Computed values

crystal  space group  method  bulk modulus B [GPa]  observed
NiPt₂Zn  P4/mmm  r2SCAN  213  -
SmCuGe  P6₃/mmc  r2SCAN  93  -
Zn2SiS4  I-42m  r2SCAN  51  -
Ruddlesden–Popper Sr₃Zr₂O₇  Cmc2₁  r2SCAN  138  -
MgSiO₃ post-perovskite  -  r2SCAN  225  bulk modulus = 205.4 GPa (post-perovskite, zero-pressure value from equation-of-state fit to high-pressure data, laser-heated diamond anvil cell)
Cu2CdSiTeSe3  Cm  r2SCAN+rVV10  66  -
Ag16CuHg8Sn7Se8S24  Cm  r2SCAN+rVV10  50  -
Rb2Nb3F9  C2/m  r2SCAN  18  -
MgMo₃S₄  P-1  r2SCAN  93  -
Cu(CO)(HSO4)  P21/c  r2SCAN+rVV10  15  -
NaBeMnF₅  P-1  r2SCAN+U  49  -
Rb₂HgO₂  I4/mmm  r2SCAN+rVV10  32  -
HgTe  P3₂21  r2SCAN  13  HgTe (F-43m): bulk modulus = 47.59 GPa
KBa₂Nb₃O₉  P-3m1  r2SCAN  189  -
Hg5TeSe4  R3m  r2SCAN+rVV10  51  -
Ta₄Nb₃Co₆  R-3m  r2SCAN  185  -
Cs4Fe2O5  C2/c  r2SCAN+U  35  -
YTe₃  Cmcm  r2SCAN+rVV10  46  -
Ta₃MnFe₈  R3m  r2SCAN  188  -
La₅Al₂  Ibam  r2SCAN  39  -
SrMg₉Ag₂  I4₁/amd  r2SCAN  41  -
Mg₃BiSb  P3m1  r2SCAN+rVV10  45  -
Sr₃Ga₂O₆  I4/mmm  r2SCAN  126  -
Zr3N2  Immm  r2SCAN  193  -
YRuO₃  Pnma  r2SCAN  205  -
ThCr₂Ge₂C  P4/mmm  r2SCAN+rVV10  140  -
Sc₂GaAl  Fm-3m  PBEsol  82  -
Y₅CS₄  I4/m  r2SCAN+rVV10  102  -
CaTa3NbO11  P6322  r2SCAN  186  -
Sr₈Sb₅Cl  I-4  r2SCAN+rVV10  34  -
Tm₇Ta₈VC₁₆  P-1  r2SCAN  230  -
GdBiO3  R-3  r2SCAN  75  -